According to r²SCAN, hexagonal Ni₂SbSn [P6̄m2] has an average DOS within approximately ±0.4 eV of the Fermi level of 0.449 states/eV per atom.
At the HSE06 level, tetragonal AuBa₂CoN [P4/mmm] (at 1.5 GPa) (remark: without LO-TO splitting) shows a highest phonon wavenumber at q = 0 (without LO–TO splitting) of 782 cm^-1.
At the PET-MAD-S 1.6 (machine-learned potential) level, cubic CuGaLaMg [F4̄3m] shows an isotropic aggregate V_P of 3.680 km/s, a transverse elastic wave velocity in the polycrystal of 1.649 km/s and an elastic-constant Debye temperature T_D of 199.4 K.
At the MS2 level, trigonal LiS₂Y [P3̄m1] shows a mean atomic volume of 20 Å³ per atom.